Simulation summary

ZnCd<sub>3</sub>SeTe<sub>3</sub> (Pmm2) / DFT-LDA / conduction-band effective mass 0.06 m_e
As<sub>2</sub>S<sub>2</sub>Se (R-3m) / rev-vdW-DF2 / conduction-band effective mass 0.16 m_e
GaMoO<sub>4</sub>F (P4/nmm) / r2SCAN+D3(BJ)-ATM / conduction-band effective mass 1.51 m_e
magnesium silicon arsenide (MgSiAs<sub>2</sub>) (Pna2<sub>1</sub>) / r²SCAN / conduction-band effective mass 0.40 m_e
GaB<sub>4</sub>As<sub>2</sub>P<sub>2</sub>Sb (P1) / DFT-LDA (remark: doubtful) / conduction-band effective mass 0.30 m_e
Tl4CuAg3S4 (I-42m) / SCAN+rVV10 / conduction-band effective mass 0.18 m_e
ordered In<sub>0.5</sub>Ga<sub>0.5</sub>Br<sub>3</sub> (C2) / r2SCAN+D3(BJ) (remark: doubtful) / conduction-band effective mass 1.11 m_e
MgHgZn<sub>2</sub>Te<sub>4</sub> (P3m1) / r²SCAN / conduction-band effective mass 0.09 m_e
Hg3ZnS3Se (Pm) / mBJ / conduction-band effective mass 0.13 m_e
Sc<sub>3</sub>AlO<sub>6</sub> (R-3) / GGA-PBEsol / conduction-band effective mass 3.02 m_e
BeZnGe2N4 (I-4) / r²SCAN / conduction-band effective mass 0.26 m_e
BaBi<sub>2</sub>Al<sub>2</sub>O<sub>7</sub> (R32) / r²SCAN / conduction-band effective mass 0.86 m_e